When rutile-type zirconia is calculated with DFT-r2SCAN, the bulk elastic modulus is 213 GPa. As measured, ZrO2 (phase not stated) has a bulk modulus of 212 GPa. We ran DFT-PBEsol on Fe5Ni4 (I4/mmm) and found that its average current spin polarisation with electron–phonon scattering alone is 98 %, its largest phonon-limited transport spin polarisation along any direction is 98 %, its magnitude of the mean phonon-limited current spin polarization is 98 % and its intrinsic (phonon-limited) resistivity along the easy transport direction at room temperature is 2.96 μΩ cm. We ran DFT-r2SCAN on Cu2In2Se3S (C2) and found that its theoretical bandgap energy is 0.14 eV. Measurements on CuInS0.5Se1.5 (alloy, I-42d) find a band gap of 1.0 eV (film, spray pyrolysis). When actinium phosphide (#225) is calculated with DFT-r2SCAN, the theoretical smallest valence-to-conduction band separation at the same k-point is 0.51 eV. When orthorhombic palladium disulfide (temperature: 300) is calculated with Boltzmann equation in the hybrid HSE06+D3, the direction-averaged lattice thermal conductivity κ$_{lat}$ at room temperature from the HSE06 phonon BTE is 33.28 W/(m K), the phonon thermal conductivity κ$_{ph}$ in the direction where it is lowest, from the Boltzmann equation with HSE06 at room temperature is 5.21 W/(m K), the HSE06 Boltzmann-transport lattice thermal conductivity anisotropy (highest/lowest direction) at room temperature is 9.92, the mean relative phonon linewidth at room temperature (BTE, HSE06) is 0.45 % and the κ$_{C}$/(κ$_{P}$ + κ$_{C}$) at room temperature (phonon BTE, HSE06) is 0.19 %. When TlBa2FeO5 (Cmc21) is calculated with Boltzmann equation in the hybrid HSE06, the κ$_{C}$/(κ$_{P}$ + κ$_{C}$) at room temperature (phonon BTE, HSE06) is 22.89 % and the mean relative phonon linewidth at room temperature (BTE, HSE06) is 5.47 %. We ran DFT-r2SCAN on Y2RuGa4Ge2 (I4/mmm) and found that its net magnetic moment μ is 0.00 μ_B/atom. When ordered Hf$_{0.75}$Zr$_{0.25}$C (#221) is calculated with Meep, on r2SCAN, the wire-grid extinction ratio (ER) at λ = 248 nm is 40.5 dB and the transmittance of the wire-grid polariser at a wavelength of 248 nm is 43 %.